{"compound": "orthorhombic Ru₂Cr(1 0 0) surface", "space_group": "Pnma", "system": "7.7 Å thick layer", "method": "TM", "remark": "doubtful: it includes the strain energy of another functional's geometry", "surface energy [J/m²]": 3.6}
{"compound": "monoclinic Pt₂SrAs₂(0 1 0) surface", "space_group": "P2₁/c", "system": "8.9 Å thick layer", "method": "r2SCAN", "remark": "doubtful: the cells may differ in a second way, such as a distortion that only some of them made, so their differences needn't come from the stated change", "surface energy [J/m²]": 0.7}
{"compound": "orthorhombic Bi₃SbS₆(1 1 0) surface", "space_group": "Cmc2₁", "system": "8.5 Å thick layer", "method": "WC", "remark": "doubtful: it includes the strain energy of another functional's geometry", "surface energy [J/m²]": 0.2}
{"compound": "Ti5CN4", "space_group": "I4/mmm", "system": "(110) surface, 8.4 Å film", "method": "HSE06", "remark": "doubtful: it includes the strain energy of another functional's geometry", "surface energy [J/m²]": 1.5}
{"compound": "trigonal Te(0001) surface", "space_group": "P3₁21", "system": "7.9 Å thick layer", "method": "BLYP", "remark": "doubtful: it includes the strain energy of another functional's geometry", "surface energy [J/m²]": 0.4}
{"compound": "NiCuAl2", "space_group": "P4/mmm", "system": "(110) surface, 4.1 Å film", "method": "LDA (VWN)", "remark": "doubtful: it includes the strain energy of another functional's geometry", "surface energy [J/m²]": 1.6}
{"compound": "AuSb", "space_group": "Fm-3m", "system": "(110) surface, 6.0 Å film", "method": "BEEF-vdW", "surface energy [J/m²]": 0.5}
{"compound": "paratellurite (TeO₂)", "system": "(1 0 0) surface plane, 9.7 Å thick layer", "method": "PBEsol", "surface energy [J/m²]": 0.5}
{"compound": "trigonal HgCd₂S₃(112̄0) surface", "space_group": "P3m1", "system": "8.3 Å thick layer", "method": "PBEsol", "surface energy [J/m²]": 0.3}
{"compound": "ScPtIn2", "space_group": "I4/mmm", "system": "(100) surface, 4.5 Å film", "method": "SevenNet-0 (machine-learned potential)", "surface energy [J/m²]": 0.8}
{"compound": "tetragonal AlIr₂TiY(1 0 0) surface", "space_group": "I4̄m2", "system": "8.0 Å thick layer", "method": "PBEsol", "surface energy [J/m²]": 1.8}
{"compound": "orthorhombic SrLi₂AsH(1 0 0) surface", "space_group": "Cmcm", "system": "4.2 Å thick layer", "method": "r2SCAN+SOC", "remark": "doubtful: it includes the strain energy of another functional's geometry", "surface energy [J/m²]": 0.7}
{"compound": "rhombohedral GaF₃(101̄0) surface", "space_group": "R3̄c", "system": "5.8 Å thick layer", "method": "PBEsol", "surface energy [J/m²]": 0.7}
{"compound": "hexagonal InRuSc(101̄0) surface", "space_group": "P6̄2m", "system": "17.5 Å thick layer", "method": "LDA", "remark": "doubtful: it includes the strain energy of another functional's geometry", "surface energy [J/m²]": 1.7}
{"compound": "Ag3SiTe4", "space_group": "I-42m", "system": "(100) surface, 6.2 Å film", "method": "PBEsol", "surface energy [J/m²]": 0.4}
{"compound": "tetragonal Ga₄V₂Sc(1 0 1) surface", "space_group": "I4/mmm", "system": "8.0 Å thick layer", "method": "r2SCAN", "surface energy [J/m²]": 1.7}
{"compound": "monoclinic AuSrSbTe₃(0 1 0) surface", "space_group": "P2₁/m", "system": "8.8 Å thick layer", "method": "PBEsol", "surface energy [J/m²]": 0.4}
{"compound": "tetragonal BiBaLi(1 0 0) surface", "space_group": "P4/nmm", "system": "14.9 Å thick layer", "method": "r2SCAN", "remark": "doubtful: it includes the strain energy of another functional's geometry", "surface energy [J/m²]": 0.6}
{"compound": "Zr2ZnN", "space_group": "Cmcm", "system": "(001) surface, 4.4 Å film", "method": "r2SCAN", "surface energy [J/m²]": 1.7}
{"compound": "Be2Zn3SSe4", "space_group": "Cm", "system": "(010) surface, 3.8 Å film", "method": "HISS", "remark": "doubtful: it includes the strain energy of another functional's geometry", "surface energy [J/m²]": 0.3}
{"compound": "orthorhombic NiGdO₃(1 0 0) surface", "space_group": "Pnma", "system": "8.2 Å thick layer", "method": "PBEsol", "surface energy [J/m²]": 1.3}
{"compound": "monoclinic Zn₄Rh₂Mg₃(1 0 0) surface", "space_group": "C2/m", "system": "16.6 Å thick layer", "method": "PBEsol", "surface energy [J/m²]": 1.5}
{"compound": "tetragonal Sn₃GaSc₂(0 0 1) surface", "space_group": "I4₁/amd", "system": "22.6 Å thick layer", "method": "r2SCAN", "surface energy [J/m²]": 0.9}
{"compound": "orthorhombic Li₂SiO₃(1 1 0) surface", "space_group": "Cmc2₁", "system": "14.0 Å thick layer", "method": "PBEsol", "surface energy [J/m²]": 1.0}
{"compound": "AgSnSb", "space_group": "F-43m", "system": "(110) surface, 4.8 Å film", "method": "LDA", "remark": "doubtful: it includes the strain energy of another functional's geometry", "surface energy [J/m²]": 0.6}
{"compound": "tetragonal AlRh₂Ti(1 0 0) surface", "space_group": "I4/mmm", "system": "6.2 Å thick layer", "method": "r2SCAN", "surface energy [J/m²]": 2.4}
{"compound": "orthorhombic RhSr₂BaO₅(0 1 0) surface", "space_group": "Immm", "system": "8.9 Å thick layer", "method": "PET-OMat-S (machine-learned potential)", "surface energy [J/m²]": 1.2}
{"compound": "tetragonal Ni₂CeSi₂(1 0 0) surface", "space_group": "I4/mmm", "system": "6.0 Å thick layer", "method": "r2SCAN", "remark": "doubtful: it includes the strain energy of another functional's geometry", "surface energy [J/m²]": 1.7}
{"compound": "monoclinic In₂Cu₃Pd₄(0 1 0) surface", "space_group": "C2/m", "system": "8.1 Å thick layer", "method": "PET-MAD-S 1.6 (machine-learned potential)", "surface energy [J/m²]": 1.4}
{"compound": "tetragonal SnNi₂Hf₂(1 0 0) surface", "space_group": "P4₂/mnm", "system": "10.5 Å thick layer", "method": "HSE06", "remark": "doubtful: it includes the strain energy of another functional's geometry", "surface energy [J/m²]": 2.1}
{"compound": "hexagonal NiPdCo₂(112̄0) surface", "space_group": "P6̄m2", "system": "3.8 Å thick layer", "method": "vdW-DF2", "remark": "doubtful: it includes the strain energy of another functional's geometry", "surface energy [J/m²]": 1.5}
{"compound": "rhombohedral Fe₂Sb₃(101̄1) surface", "space_group": "R3̄c", "system": "5.2 Å thick layer", "method": "HSE06", "remark": "doubtful: it includes the strain energy of another functional's geometry", "surface energy [J/m²]": 0.0}